Calculated properties

formula; symmetry; case; functional; volume [Å³/atom]
InAlP2; P-4m2; -2.4% uniaxial strain along [100]; GFN1-xTB (tight binding); 23.5